polar orthorhombic (Pca21) HfO2 with Se on 3.12% of the anion sites, stress-free, Hf32O62Se2 cell, uniform polarization reversal with the polar and spacer layers swapping roles by r2SCAN (remark: not checked against measurements) -> ΔEsw (switching barrier) 65.7 meV per formula unit, relative energy of the reversed state (initial state = 0, dopants not redistributed) 41.7 meV per formula unit, ½ΔP on switching, c-axis component 54.9 μC/cm2
bare amorphous InGaZnO4, band of the rock of CH3 bonded to Al (mixed with the Zn-O stretch of O bonded to Al and three Zn; Al-C stretch of CH3 bonded to Al; the 4th highest in wavenumber of 4 such; one mode per cell) at the reacting site before the step AlMe2* → AlMe* + Me* (earlier: AlMe3 monomer dissociates at its bond to Me), 1.2 nm² cell by rev-vdW-DF2 (remark: not checked against measurements; one small patch, and a learned potential made the glass) -> IIR per cell (E ⊥ surface) 2.1 km/mol
m-hafnium dioxide, C–La defect pair (CO–LaHf), O sublattice position coordinated by 4 Hf atoms, mean separation 2.20 Å, total spin magnetization 1 μB (charge state 0), 0 μB (charge state -1) by r2SCAN + one-dimensional multiphonon theory with HSE06 coupling (remark: the host also self-traps holes; other routes probably dominate; such values missed their lab check badly, and real capture can be far faster) -> hole capture cross section by direct multiphonon emission at 300 K for the defect in charge state -1 1.2e-19 cm²
Zn-substituted AlP (F-43m, 3.12% Zn occupancy on the Al site, 7.6×10²⁰ cm⁻³), periodic dopants in charge state q = 0, undoped lattice parameters from r2SCAN, w/o SOC by LAK on r2SCAN geometries (remark: not checked against measurements) -> scattering potential of the dopant for valence band holes (product of cell volume and r.m.s. matrix element, wave vector change 0.57 Å⁻¹, 0.15 eV from the band edge) 70 eV Å³